Computed values

Y12Co6Te (Im-3) by r²SCAN → volume per atom 24 Å3/atom
Ba8NiAu2Zn (P2/m) by r²SCAN → enthalpy of formation -0.3 eV/atom
K2LiCdF6 (Fm-3m) by r²SCAN → imaginary part of the interband dielectric function at 3 eV 0.63, imaginary part of the interband dielectric function at 5 eV 0.00
CaLaGe2 (Amm2) by r²SCAN → color coordinate L* 71, CIE a* 1, CIELAB b* (+ yellow, − blue) 0.00, C* value in CIELAB color space 1